With HSE06, we obtain for WSnY4S2 in P2/m a formation energy of -0.92 eV per atom.